Relaxed structures from a DFT study of O on P's site at the Ga core of the Lomer edge dislocation in GaP (F-43m)

They can include metastable forms and reference structures, such as a clean host or a free molecule. Learned potentials proposed many of the starting structures, and made any amorphous part.

The defect in the dipole's cell (Ga280OP279, charge -1), relaxed in r2SCAN:
560
Lattice="19.1433 -19.3605 -1.9294 19.1434 19.3605 1.9258 0 0 15.4207" pbc="T T T"
P 10.207 -5.169 -0.054
Ga 19.159 -17.292 -0.003
P 21.182 -15.919 -0.004
P 17.374 -15.836 -0.003
Ga 19.664 -11.757 -0.003
Ga 23.496 -11.816 -0.001
Ga 15.892 -11.642 -0.015
Ga 12.146 -11.509 -0.003
P 25.492 -10.475 -0.003
P 21.602 -10.383 -0.002
P 10.207 -10.253 0.001
P 17.818 -10.326 -0.004
P 14.052 -10.221 -0.026
Ga 8.29 -6.412 0.011
Ga 12.124 -6.412 0.01
Ga 15.884 -6.305 0.003
Ga 19.608 -6.217 -0.001
Ga 23.47 -6.206 -0.002
Ga 27.392 -6.152 -0.003
Ga 31.31 -6.152 -0.003
P 6.453 -5.025 0.002
P 13.961 -5.025 0.001
P 17.667 -4.836 0
P 21.482 -4.825 -0.002
P 25.372 -4.777 -0.002
P 33.33 -4.777 -0.004
P 29.351 -4.703 -0.003
Ga 9.002 -1.252 -0.037
Ga 11.414 -1.253 -0.037
Ga 5.316 -0.79 0.003
Ga 15.099 -0.79 0.001
Ga 1.454 -0.708 0
Ga 18.961 -0.708 -0.002
Ga 22.852 -0.665 -0.002
Ga 35.85 -0.664 -0.004
Ga 26.78 -0.586 -0.003
Ga 31.92 -0.586 -0.003
P 18.774 -18.636 1.926
Ga 21.395 -14.552 1.924
Ga 17.591 -14.478 1.921
P 23.414 -13.22 1.924
P 19.554 -13.119 1.925
P 15.828 -12.971 1.916
Ga 10.207 -8.966 1.929
Ga 14.07 -8.962 1.925
Ga 17.833 -8.992 1.926
Ga 21.614 -8.993 1.926
Ga 25.49 -9.041 1.924
P 8.275 -7.7 1.931
P 12.139 -7.7 1.93
P 15.951 -7.622 1.927
P 19.699 -7.588 1.926
P 23.544 -7.614 1.925
P 27.414 -7.589 1.925
Ga 10.207 -3.88 1.906
Ga 6.563 -3.716 1.93
Ga 13.852 -3.716 1.93
Ga 17.484 -3.477 1.928
Ga 21.308 -3.447 1.926
Ga 25.251 -3.371 1.926
Ga 33.45 -3.37 1.924
Ga 29.35 -3.256 1.924
P 8.446 -2.441 1.919
P 11.969 -2.441 1.919
P 4.908 -2.129 1.928
P 15.507 -2.129 1.927
P 19.299 -2.058 1.926
P 23.163 -2.031 1.927
P 35.539 -2.03 1.924
P 27.17 -1.927 1.925
P 31.53 -1.927 1.925
Ga 7.87 1.802 1.916
Ga 12.546 1.802 1.915
Ga 3.882 2.013 1.927
Ga 16.534 2.013 1.925
Ga 20.4 2.068 1.926
Ga 24.156 2.129 1.925
Ga 34.545 2.131 1.925
Ga 27.699 2.558 1.927
Ga 31.002 2.558 1.924
P 10.208 2.963 1.922
P 6 3.306 1.919
P 14.415 3.307 1.918
P 18.376 3.441 1.926
P 22.184 3.525 1.924
P 25.758 3.771 1.926
P 32.943 3.772 1.925
P 29.351 4.11 1.926
Ga 8.271 7.402 1.927
Ga 12.145 7.403 1.927
Ga 16.063 7.544 1.928
Ga 19.894 7.604 1.924
Ga 23.665 7.718 1.913
Ga 27.412 7.851 1.923
P 10.208 8.864 1.927
P 14.067 8.885 1.927
P 17.956 8.978 1.926
P 21.74 9.035 1.924
P 25.506 9.139 1.901
Ga 19.95 13.144 1.927
Ga 23.674 13.055 1.93
Ga 16.089 13.155 1.927
P 18.076 14.536 1.926
P 21.891 14.524 1.927
Ga 23.498 -11.817 3.85
Ga 21.967 4.882 3.848
P 23.729 6.389 3.843
Ga 19.155 -17.286 3.853
P 21.181 -15.917 3.853
P 17.371 -15.826 3.854
Ga 19.668 -11.758 3.853
Ga 15.909 -11.663 3.854
Ga 12.147 -11.51 3.855
P 25.493 -10.476 3.851
P 21.606 -10.384 3.852
P 10.207 -10.254 3.855
P 14.074 -10.253 3.854
P 17.824 -10.33 3.853
Ga 8.293 -6.406 3.855
Ga 12.122 -6.406 3.854
Ga 15.885 -6.307 3.854
Ga 19.61 -6.217 3.853
Ga 23.471 -6.207 3.853
Ga 27.392 -6.151 3.852
Ga 31.309 -6.152 3.852
P 10.207 -5.156 3.855
P 6.451 -5.026 3.855
P 13.963 -5.026 3.854
P 17.669 -4.838 3.854
P 21.484 -4.825 3.853
P 25.373 -4.777 3.854
P 33.329 -4.776 3.851
P 29.351 -4.702 3.852
Ga 8.997 -1.201 3.854
Ga 11.418 -1.201 3.854
Ga 5.313 -0.791 3.855
Ga 15.102 -0.79 3.854
Ga 1.451 -0.704 3.856
Ga 18.964 -0.704 3.854
Ga 22.853 -0.663 3.854
Ga 35.848 -0.662 3.852
Ga 26.78 -0.585 3.853
Ga 31.919 -0.584 3.853
P 7.425 0.498 3.854
P 12.99 0.498 3.854
P 3.513 0.668 3.856
P 16.902 0.668 3.853
P 20.785 0.724 3.855
P 24.655 0.812 3.854
P 34.047 0.813 3.853
P 28.233 1.288 3.856
P 30.468 1.288 3.853
Ga 10.208 4.433 3.853
Ga 6.161 4.691 3.854
Ga 14.254 4.691 3.853
Ga 18.164 4.808 3.853
Ga 25.657 5.091 3.852
Ga 33.043 5.092 3.851
Ga 29.35 5.357 3.851
P 8.251 5.95 3.854
P 12.164 5.951 3.853
P 16.145 6.14 3.853
P 20.004 6.241 3.852
P 27.419 6.574 3.851
P 31.282 6.574 3.851
Ga 10.208 10.313 3.854
Ga 14.069 10.319 3.854
Ga 17.944 10.367 3.853
Ga 21.724 10.369 3.854
Ga 25.488 10.398 3.852
P 16.015 11.747 3.853
P 23.606 11.738 3.854
P 12.144 11.771 3.854
P 19.858 11.773 3.853
Ga 18.251 15.914 3.854
Ga 22.075 15.883 3.855
P 20.259 17.303 3.855
P 18.776 -18.637 5.78
Ga 17.59 -14.477 5.787
Ga 21.393 -14.55 5.78
P 23.407 -13.21 5.78
P 19.552 -13.118 5.782
P 15.827 -12.971 5.792
Ga 10.207 -8.965 5.781
Ga 14.07 -8.962 5.784
Ga 17.833 -8.992 5.781
Ga 21.614 -8.994 5.78
Ga 25.49 -9.041 5.779
P 8.275 -7.7 5.779
P 12.139 -7.7 5.779
P 15.951 -7.622 5.781
P 19.7 -7.588 5.78
P 23.544 -7.614 5.78
P 27.414 -7.59 5.779
Ga 10.208 -3.879 5.803
Ga 6.563 -3.716 5.779
Ga 13.852 -3.716 5.779
Ga 17.484 -3.477 5.78
Ga 21.308 -3.447 5.78
Ga 25.251 -3.371 5.781
Ga 33.45 -3.371 5.779
Ga 29.35 -3.257 5.78
P 8.446 -2.441 5.79
P 11.969 -2.441 5.79
P 4.908 -2.129 5.782
P 15.507 -2.129 5.781
P 19.3 -2.059 5.78
P 23.163 -2.031 5.782
P 35.539 -2.03 5.779
P 27.17 -1.927 5.78
P 31.53 -1.927 5.78
Ga 7.869 1.803 5.792
Ga 12.547 1.803 5.791
Ga 3.88 2.014 5.783
Ga 16.535 2.014 5.781
Ga 20.404 2.074 5.782
Ga 24.156 2.133 5.78
Ga 34.545 2.135 5.78
Ga 27.699 2.562 5.782
Ga 31.002 2.563 5.779
P 10.208 2.964 5.785
P 5.999 3.307 5.789
P 14.416 3.308 5.788
P 18.378 3.444 5.782
P 22.187 3.534 5.781
P 25.757 3.775 5.781
P 32.943 3.776 5.78
P 29.351 4.116 5.781
Ga 8.271 7.402 5.78
Ga 12.144 7.402 5.78
Ga 16.06 7.543 5.779
Ga 19.889 7.602 5.78
Ga 23.648 7.697 5.781
Ga 27.411 7.85 5.781
P 10.208 8.864 5.781
P 14.066 8.885 5.781
P 17.951 8.976 5.779
P 21.734 9.031 5.781
P 25.483 9.107 5.781
Ga 19.947 13.143 5.781
Ga 23.673 13.053 5.781
Ga 16.087 13.154 5.781
P 18.074 14.536 5.781
P 21.889 14.523 5.781
Ga 19.158 -17.291 7.708
P 21.18 -15.916 7.707
P 17.373 -15.835 7.71
Ga 19.663 -11.756 7.71
Ga 23.494 -11.812 7.708
Ga 15.891 -11.642 7.722
Ga 12.145 -11.509 7.714
P 25.491 -10.473 7.707
P 21.6 -10.381 7.71
P 10.207 -10.253 7.71
P 17.817 -10.326 7.711
P 14.051 -10.22 7.735
Ga 8.29 -6.412 7.699
Ga 12.125 -6.412 7.699
Ga 15.884 -6.305 7.706
Ga 19.608 -6.217 7.708
Ga 23.47 -6.206 7.707
Ga 27.392 -6.152 7.707
Ga 31.31 -6.153 7.707
P 6.453 -5.024 7.708
P 13.961 -5.024 7.707
P 17.667 -4.836 7.708
P 21.483 -4.825 7.708
P 25.372 -4.777 7.709
P 33.33 -4.777 7.706
P 29.351 -4.703 7.707
Ga 9.001 -1.251 7.745
Ga 11.414 -1.251 7.745
Ga 5.315 -0.789 7.707
Ga 15.1 -0.789 7.706
Ga 1.453 -0.706 7.71
Ga 18.962 -0.706 7.708
Ga 22.852 -0.663 7.709
Ga 35.849 -0.662 7.706
Ga 26.78 -0.585 7.707
Ga 31.92 -0.585 7.707
P 7.441 0.472 7.729
P 12.975 0.472 7.729
P 3.514 0.668 7.711
P 16.9 0.668 7.708
P 20.783 0.723 7.709
P 24.654 0.811 7.707
P 34.048 0.813 7.707
P 28.233 1.288 7.708
P 30.468 1.288 7.705
Ga 10.208 4.442 7.708
Ga 6.154 4.707 7.709
Ga 14.262 4.707 7.708
Ga 18.166 4.81 7.709
Ga 21.968 4.883 7.713
Ga 25.657 5.092 7.71
Ga 33.043 5.093 7.709
Ga 29.35 5.357 7.711
P 8.249 5.956 7.709
P 12.166 5.956 7.709
P 16.152 6.15 7.709
P 20.006 6.243 7.709
P 23.73 6.39 7.719
P 27.419 6.574 7.711
P 31.281 6.574 7.711
Ga 10.208 10.313 7.708
Ga 14.069 10.319 7.709
Ga 17.944 10.367 7.707
Ga 21.725 10.369 7.708
Ga 25.488 10.398 7.711
P 16.015 11.747 7.709
P 23.606 11.738 7.708
P 12.145 11.77 7.709
P 19.858 11.773 7.708
Ga 18.25 15.914 7.709
Ga 22.075 15.883 7.707
P 20.259 17.302 7.708
P 10.207 -5.17 7.762
P 18.776 -18.638 9.635
Ga 21.393 -14.55 9.635
Ga 17.593 -14.483 9.637
P 23.407 -13.21 9.635
P 19.552 -13.119 9.637
P 15.83 -12.98 9.639
Ga 10.207 -8.973 9.634
Ga 17.822 -8.989 9.639
Ga 21.607 -8.991 9.637
Ga 25.487 -9.04 9.635
P 15.938 -7.615 9.637
P 19.688 -7.585 9.637
P 23.538 -7.613 9.636
P 27.413 -7.589 9.635
Ga 6.544 -3.719 9.634
Ga 13.87 -3.718 9.634
Ga 17.479 -3.478 9.634
Ga 21.304 -3.447 9.635
Ga 25.248 -3.372 9.636
Ga 33.452 -3.371 9.634
Ga 29.35 -3.257 9.635
P 4.908 -2.122 9.636
P 15.507 -2.122 9.635
P 19.295 -2.059 9.636
P 23.16 -2.032 9.637
P 35.542 -2.031 9.634
P 27.169 -1.928 9.635
P 31.532 -1.928 9.635
Ga 7.861 1.828 9.635
Ga 12.555 1.828 9.635
Ga 3.88 2.016 9.637
Ga 16.536 2.016 9.635
Ga 20.401 2.069 9.637
Ga 24.156 2.13 9.636
Ga 34.545 2.131 9.635
Ga 27.699 2.558 9.637
Ga 31.002 2.558 9.634
P 10.208 2.974 9.638
P 5.992 3.322 9.636
P 14.424 3.322 9.635
P 18.378 3.444 9.637
P 22.185 3.526 9.637
P 25.758 3.771 9.636
P 32.943 3.772 9.635
P 29.351 4.11 9.635
Ga 8.27 7.406 9.636
Ga 12.145 7.406 9.636
Ga 16.065 7.547 9.637
Ga 19.895 7.604 9.637
Ga 23.666 7.718 9.65
Ga 27.412 7.851 9.64
P 10.208 8.866 9.637
P 14.068 8.887 9.637
P 17.957 8.98 9.637
P 21.741 9.035 9.639
Ga 19.95 13.143 9.635
Ga 23.675 13.055 9.632
Ga 16.089 13.154 9.636
P 18.076 14.536 9.637
P 21.891 14.524 9.635
Ga 14.034 -8.916 9.67
P 8.332 -7.631 9.673
P 12.082 -7.631 9.672
P 8.464 -2.507 9.702
P 11.95 -2.507 9.702
P 25.506 9.14 9.662
Ga 10.207 -3.976 9.761
Ga 19.158 -17.291 11.563
P 21.181 -15.917 11.563
P 17.373 -15.835 11.564
Ga 19.665 -11.757 11.564
Ga 23.495 -11.813 11.563
Ga 15.903 -11.657 11.564
Ga 12.142 -11.516 11.565
P 25.491 -10.473 11.562
P 21.601 -10.381 11.564
P 10.207 -10.255 11.565
P 17.819 -10.328 11.564
P 14.061 -10.246 11.565
Ga 8.479 -6.272 11.566
Ga 11.936 -6.272 11.565
Ga 15.828 -6.313 11.565
Ga 19.58 -6.214 11.564
Ga 23.459 -6.206 11.563
Ga 27.389 -6.152 11.563
Ga 31.313 -6.152 11.563
O 10.207 -5.193 11.57
P 6.529 -5.016 11.565
P 13.886 -5.016 11.564
P 17.621 -4.838 11.564
P 21.463 -4.826 11.563
P 25.365 -4.778 11.564
P 33.337 -4.777 11.561
P 29.351 -4.703 11.563
Ga 8.996 -1.172 11.565
Ga 11.419 -1.172 11.565
Ga 5.311 -0.786 11.565
Ga 15.104 -0.786 11.564
Ga 1.453 -0.706 11.565
Ga 18.963 -0.706 11.563
Ga 22.852 -0.664 11.564
Ga 35.85 -0.663 11.561
Ga 26.779 -0.587 11.562
Ga 31.92 -0.586 11.562
P 7.417 0.512 11.564
P 12.998 0.511 11.564
P 3.512 0.671 11.565
P 16.903 0.671 11.563
P 20.783 0.721 11.564
P 24.654 0.81 11.563
P 34.048 0.811 11.563
P 28.233 1.285 11.564
P 30.468 1.285 11.561
Ga 10.208 4.446 11.564
Ga 6.154 4.708 11.565
Ga 14.261 4.708 11.564
Ga 18.165 4.81 11.564
Ga 21.965 4.877 11.564
Ga 25.658 5.087 11.565
Ga 33.042 5.088 11.563
Ga 29.35 5.349 11.563
P 8.249 5.958 11.564
P 12.166 5.958 11.564
P 16.152 6.15 11.565
P 20.006 6.241 11.564
P 23.728 6.38 11.566
P 27.42 6.568 11.564
P 31.28 6.568 11.563
Ga 10.208 10.314 11.565
Ga 14.072 10.32 11.565
Ga 17.951 10.37 11.565
Ga 21.735 10.371 11.566
Ga 25.524 10.444 11.597
P 16.02 11.748 11.564
P 23.62 11.746 11.564
P 12.146 11.771 11.565
P 19.869 11.776 11.565
Ga 18.255 15.914 11.564
Ga 22.08 15.882 11.562
P 20.263 17.301 11.564
Ga 10.207 -3.98 13.362
P 8.466 -2.507 13.428
P 11.949 -2.507 13.428
P 18.777 -18.64 13.49
Ga 21.394 -14.551 13.491
Ga 17.593 -14.483 13.492
P 23.407 -13.211 13.491
P 19.552 -13.12 13.491
P 15.83 -12.98 13.49
Ga 10.207 -8.973 13.497
Ga 17.823 -8.99 13.49
Ga 21.608 -8.992 13.491
Ga 25.487 -9.041 13.49
Ga 14.034 -8.917 13.46
P 8.331 -7.632 13.459
P 12.083 -7.632 13.458
P 15.939 -7.615 13.492
P 19.689 -7.585 13.491
P 23.538 -7.613 13.491
P 27.413 -7.589 13.49
Ga 6.546 -3.718 13.496
Ga 13.869 -3.718 13.495
Ga 17.478 -3.478 13.493
Ga 21.303 -3.447 13.491
Ga 25.248 -3.372 13.491
Ga 33.453 -3.371 13.489
Ga 29.35 -3.257 13.49
P 4.909 -2.122 13.494
P 15.506 -2.122 13.492
P 19.294 -2.06 13.49
P 23.16 -2.032 13.491
P 35.542 -2.031 13.488
P 27.169 -1.928 13.49
P 31.532 -1.928 13.49
Ga 7.862 1.828 13.493
Ga 12.554 1.827 13.493
Ga 3.88 2.016 13.494
Ga 16.535 2.016 13.492
Ga 20.401 2.068 13.492
Ga 24.156 2.129 13.491
Ga 34.545 2.13 13.49
Ga 27.699 2.556 13.492
Ga 31.002 2.556 13.489
P 10.208 2.973 13.49
P 5.992 3.321 13.493
P 14.423 3.321 13.492
P 18.378 3.443 13.492
P 22.185 3.525 13.491
P 25.758 3.769 13.491
P 32.943 3.77 13.49
P 29.351 4.108 13.491
Ga 8.27 7.406 13.492
Ga 12.145 7.406 13.492
Ga 16.064 7.547 13.492
Ga 19.893 7.603 13.491
Ga 23.654 7.703 13.492
Ga 27.416 7.844 13.492
P 10.208 8.866 13.492
P 14.068 8.887 13.493
P 17.957 8.979 13.491
P 21.739 9.033 13.492
P 25.497 9.114 13.492
Ga 23.73 13.047 13.492
Ga 19.978 13.146 13.492
Ga 16.1 13.155 13.492
P 18.095 14.535 13.492
P 21.938 14.523 13.491
P 7.441 0.471 15.398
P 12.974 0.471 15.398
P 3.516 0.667 15.42
P 16.899 0.667 15.417
P 20.782 0.72 15.419
P 24.654 0.809 15.418
P 34.048 0.81 15.418
P 28.233 1.285 15.421
P 30.468 1.286 15.417
Ga 10.208 4.442 15.419
Ga 6.154 4.707 15.421
Ga 14.261 4.706 15.42
Ga 18.165 4.809 15.42
Ga 21.964 4.877 15.418
Ga 25.658 5.087 15.418
Ga 33.043 5.088 15.417
Ga 29.35 5.349 15.419
P 8.249 5.956 15.42
P 12.166 5.956 15.419
P 16.151 6.149 15.42
P 20.006 6.241 15.418
P 23.727 6.38 15.417
P 27.42 6.568 15.419
P 31.28 6.568 15.419
Ga 10.208 10.313 15.42
Ga 14.072 10.319 15.42
Ga 17.95 10.369 15.418
Ga 21.735 10.371 15.417
Ga 25.523 10.444 15.386
P 16.02 11.748 15.419
P 23.619 11.745 15.419
P 12.146 11.771 15.42
P 19.868 11.776 15.418
Ga 18.255 15.914 15.419
Ga 22.08 15.882 15.42
P 20.264 17.3 15.418
